Computed values

At the r2SCAN+rVV10 level, the PtCoO2 (01-12)/Bi2O2Se (101) interface (remark: this method failed a lab check: work of separation) shows a work of separation W_sep of 1.06 J m⁻².
According to r2SCAN+rVV10, the Au (111)/FeSi (110) interface, lattice match 4 has a d_min (film–substrate) of 2.34 Å and an interface dipole of -0.0567 eV.
At the r2SCAN+rVV10 level, the LaSe (100)/NdSe (100) interface shows a work of separation W_sep of 1.51 J m⁻², a d_min (film–substrate) of 2.98 Å and a work function of the film minus that of the substrate of -0.233 eV.
According to r2SCAN+rVV10 with HSE06 band edges, HfSe2 (0001) deposited on Ta2O5 (110) has a VBO (film − the substrate) of 0.859 eV and a CBO (film − the substrate) of -2.83 eV.
According to r2SCAN meta-GGA, Sc3Si5 on GaAs(110) has an interface energy per unit area of 0.150 J m⁻².
According to r2SCAN+rVV10, the PbS (100)/SrHCl (001) interface, lattice match 2 has a work of separation W_sep of 0.266 J m⁻², a d_min (film–substrate) of 3.28 Å and an interface dipole of 0.0491 eV.
At the r2SCAN+rVV10 level, Fm-3m ScSe(100) on I-42m Ag2ZnSnS4(001) (remark: this method failed a lab check: work of separation) shows a work of separation W_sep of 1.23 J m⁻².
According to r2SCAN+rVV10 with HSE06 band edges, Pm-3m MgAu(111) on Pmn21 AgCu2PS4(010) (remark: this method failed a lab check: a barrier's change between two metals on one substrate) has an n-type barrier height of 1.32 eV and a p-type barrier height of 1.18 eV.